Simulation summary

LaCuAu3 [Cmcm] by r2SCAN → resistivity times mean free path along worst axis 18.4 ×10⁻¹⁶ Ω m²
Y3RuSn2 [Pnma] by r2SCAN → resistivity times mean free path along worst axis 82.7 ×10⁻¹⁶ Ω m²
Ba2Cu3 [R-3m] by r2SCAN → resistivity times mean free path along worst axis 23.5 ×10⁻¹⁶ Ω m²
Cr2Ni9As [P-1] by r2SCAN → resistivity times mean free path along worst axis 17.2 ×10⁻¹⁶ Ω m²
Y3MgIr2 [P4/mmm] by r2SCAN → resistivity times mean free path along worst axis 24.2 ×10⁻¹⁶ Ω m²
YNiGe2 [Immm] by r2SCAN → resistivity times mean free path along worst axis 29.0 ×10⁻¹⁶ Ω m²
perovskite TmNiO3 [Pnma] by r²SCAN+U → resistivity times mean free path along worst axis 60.1 ×10⁻¹⁶ Ω m², spin polarisation of current 100 %
Mg2PtCu [P4/mmm] by r2SCAN → resistivity times mean free path along worst axis 13.9 ×10⁻¹⁶ Ω m²
MgAg2Ga5 [Pbam] by r2SCAN → resistivity times mean free path along worst axis 13.8 ×10⁻¹⁶ Ω m²
La8AuZn2 [C2/m] by r2SCAN → resistivity times mean free path along worst axis 34.1 ×10⁻¹⁶ Ω m²
Hf3Ir2Au3 [P-62m] by r2SCAN → resistivity times mean free path along worst axis 25.6 ×10⁻¹⁶ Ω m²
CuTi3S6 [R-3] by r2SCAN → resistivity times mean free path along worst axis 75.4 ×10⁻¹⁶ Ω m²
V7C3 [Pnma] by r2SCAN → resistivity times mean free path along worst axis 25.7 ×10⁻¹⁶ Ω m²
VNiRuGa [I-4m2] by r2SCAN → resistivity times mean free path along worst axis 112 ×10⁻¹⁶ Ω m²
Ca2Pt3GaSi4 [P-4m2] by r2SCAN → resistivity times mean free path along worst axis 22.2 ×10⁻¹⁶ Ω m²
MgRuSi [P4/nmm] by r2SCAN → resistivity times mean free path along worst axis 45.0 ×10⁻¹⁶ Ω m²
Sr3Cu2Ga4 [C2/m] by r2SCAN → resistivity times mean free path along worst axis 58.8 ×10⁻¹⁶ Ω m²
SrRh [Cmcm] by r2SCAN → resistivity times mean free path along worst axis 41.0 ×10⁻¹⁶ Ω m²
Sr2Pd3Ge2 [C2/m] by r2SCAN → resistivity times mean free path along worst axis 338 ×10⁻¹⁶ Ω m²
RhIr5B4 [C2/m] by r2SCAN → resistivity times mean free path along worst axis 12.8 ×10⁻¹⁶ Ω m²
Ta2Nb4Ga3C3 [C2/c] by r2SCAN → resistivity times mean free path along worst axis 32.5 ×10⁻¹⁶ Ω m²
CoPdP [P4/nmm] by r2SCAN → resistivity times mean free path along worst axis 32.6 ×10⁻¹⁶ Ω m²
ScPt2In7 [I4/mmm] by r2SCAN → resistivity times mean free path along worst axis 21.3 ×10⁻¹⁶ Ω m²
Y3Zn2 [P4/mmm] by r2SCAN → resistivity times mean free path along worst axis 45.2 ×10⁻¹⁶ Ω m²